{"formula": "C4H10N4Se2", "sg": "P2_1/c", "xc": "r²SCAN+D3(BJ)-ATM", "hole effective mass (harmonic mean over directions) [m_0]": 1.398}
{"formula": "In2Pt12ZrHf", "sg": "I4/mmm", "case": "biaxially strained by +4.5% in the (110) plane, cell otherwise fixed", "xc": "HSE12s", "D(E) averaged from about 0.4 eV below to about 0.4 eV above E_F [states/eV per atom]": 0.406, "energy difference ΔE with respect to the unstrained lattice [meV per atom]": 84.29, "avg. in-plane stress (+ = tension) [GPa]": 16.50}
{"formula": "TaNb2MoW12", "sg": "Fmmm", "case": "at 12 GPa", "xc": "HSE06", "theoretical electronic band gap [eV]": 0.00}
{"formula": "Co7Pd", "sg": "P-6m2", "case": "+1% biaxial strain in the (10-10) plane", "xc": "PBEsol", "magnetic moment [μB/atom]": 1.48}
{"formula": "PuIr3B2", "sg": "P6/mmm", "case": "+1.6% biaxial strain in the (0001) plane", "xc": "PBEsol", "lowest zone-center optical phonon frequency (negative if imaginary) [cm⁻¹]": 83.75}
{"formula": "Mg2STe", "sg": "I-42d", "xc": "GW (G₀W₀@r²SCAN)", "theoretical electronic band gap [eV]": 4.18}
{"formula": "Y5CuIn4", "sg": "P4/mmm", "xc": "PET-OMat-S (machine-learned potential)", "lowest zone-center optical phonon frequency (negative if imaginary) [cm⁻¹]": 39.32}
{"formula": "CuAsSe4", "sg": "I-4", "xc": "PBEsol", "D(E) averaged from about 0.2 eV below to about 0.2 eV above E_F [states/eV per atom]": 0.706, "E − E(C2/m) [meV per atom]": 180.4}
{"formula": "Pd6TiSc", "sg": "P4/mmm", "case": "under biaxial strain of -1% in the (001) plane", "xc": "r2SCAN", "lattice parameter along the a axis [angstrom]": 3.899, "unit-cell parameter c [angstrom]": 7.976, "density [g/cm³]": 10.02, "avg. NN distance r_NN [angstrom]": 2.746, "shortest Ti–X distance (X in the first shell) [angstrom]": 2.743, "d_max from Ti to its first coordination shell [angstrom]": 2.757}
{"formula": "MnBa2Se4", "sg": "Fmmm", "xc": "PBEsol", "remark": "not the ground state", "theoretical electronic band gap [eV]": 0.00}
{"formula": "AuBiO2", "sg": "P63/mmc", "xc": "r2SCAN", "remark": "doubtful", "formation energy per atom [eV atom⁻¹]": -0.76}
{"formula": "Ni3CaSi2", "sg": "P6/mmm", "case": "biaxially strained by +2% in the (10-10) plane, cell otherwise fixed", "xc": "WC", "D(E) averaged from about 0.2 eV below to about 0.2 eV above E_F [states/eV per atom]": 0.647}